## B2 RuGa
DFT-r2SCAN results
density of states N(E) averaged over approximately E_F ± 0.2 eV: 0.839 states/eV per atom
average electron speed at the Fermi level: 5.081 10⁵ m/s

## TiMo2 intermetallic [I4/mmm]
PBEsol+SOC results
density of states N(E) averaged over approximately E_F ± 0.2 eV: 0.774 states/eV per atom
average electron speed at the Fermi level: 4.989 10⁵ m/s